C15 ZrW₂ by PW91 (remark: without LO-TO splitting) -> highest optical phonon frequency at Γ 253 cm^-1
monoclinic SnSi₆C₃ (Cm) by PET-MAD-S 1.6 (machine-learned potential) -> atomic volume 13.8 Å3/atom